Computed values

Compound  Symmetry  System  Functional  Remark  Result
ZrPd2Mg  P6_3/mmc, no. 194  -  PET-OMAD-S (machine-learned potential)  -  K0 125 GPa
BaCo2Ge2  I4/mmm, no. 139  -  BLYP  -  calculated energy gap 0.00 eV
VCoGa2  P4/mmm, no. 123  -  OFR2  doubtful: it includes the strain energy of another functional's geometry  formation energy -0.23 eV atom⁻¹
Ta2W4Ti  R-3m, no. 166  -  HSE06  -  minimum optical phonon frequency ω_min at the Γ point (imaginary modes negative) 129.9 cm^-1
CsRbMg2P2  P4mm, no. 99  -  PBEsol on HSE06 bands + SOC  -  orientation-averaged electron mobility at room temperature 160.8 cm²/(V s); mobility of electrons within the basal plane at room temperature 178.6 cm²/(V s); electron mobility parallel to c at room temperature 125.1 cm²/(V s); in-plane (ab) hole mobility at room temperature 21.13 cm²/(V s); μh along c at room temperature 3.595 cm²/(V s)
γ-magnesium hydride  Pbcn, no. 60  initial space group Pca2_1  PBEsol  doubtful  average linear CTE at room temperature 5.832 ×10⁻⁶ K⁻¹; Grüneisen constant γ at room temperature 0.426
Sc3Ga  Pm-3m, no. 221  -  PBEsol  -  room-temperature resistivity 67.9 μΩ·cm
Rb2NaScCl6  Fm-3m, no. 225  at the lattice parameters of Rb2NaAlCl6  HSEsol  -  calculated lowest direct band-gap energy E_dir 5.520 eV; median photon energy of the optical transitions 11.59 eV
SrCuZnGa  R3m, no. 160  -  TM  -  DOS within ~0.2 eV of EF 0.582 states/eV per atom; Fermi-surface average of vF 4.992 10⁵ m/s
NiPt3As8  R-3  -  SevenNet-l3i5 (machine-learned potential)  -  formation energy -0.46 eV atom⁻¹
SrAg2PbGe  Imm2, no. 44  -  PET-OMat-S (machine-learned potential)  -  minimum optical phonon frequency ω_min at the Γ point (imaginary modes negative) 50.11 cm^-1
Mg3Mn2HgTe6  P3m1, no. 156  -  MACE-MPA-0 (machine-learned potential)  not the ground state  Voigt–Reuss–Hill shear modulus 12.59 GPa; modulus of elasticity (Hill average) 33.89 GPa; C11 55.41 GPa; C12 30.02 GPa; C13 24.59 GPa; C33 60.92 GPa